When the complex formed by an O monovacancy and H in an interstitial position in zircon-type ZrSiO₄ (charge 0, spin 1/2, about Cs symmetry, nucleus: H with 1 Si at 1.47 Å and 1 Zr at 2.36 Å, part of the defect, 2.81 Å from the atom with the most spin) is calculated with hybrid DFT (HSE06) (remark: this charge is never the stable one), the ¹H HFC Axx (principal value of smallest magnitude) is -12.1 MHz, the intermediate-magnitude principal value of the ¹H hyperfine tensor is 15.7 MHz and the ¹H A-tensor principal component of greatest magnitude is -19.2 MHz.
When Si on Zr's site next to interstitial H in monoclinic ZrO2 [P21/c] (charge 0, spin 1/2, about C1 symmetry, nucleus: H with 1 O at 1.00 Å, part of the defect, 1.93 Å from the atom with the most spin) is calculated with hybrid DFT (HSE06) (remark: this charge is never the stable one), the ¹H HFC Axx (principal value of smallest magnitude) is -40.9 MHz, the intermediate-magnitude principal value of the ¹H hyperfine tensor is -42.2 MHz and the ¹H A-tensor principal component of greatest magnitude is 66.8 MHz.